DFT results

Task: estimate the DFT (LDA) result for the (010) surface of Zn2SiO4 (Pbam) (9.4 Å film) (remark: doubtful: it includes the strain energy of another functional's geometry).
Answer: surface energy 1.5 J/m2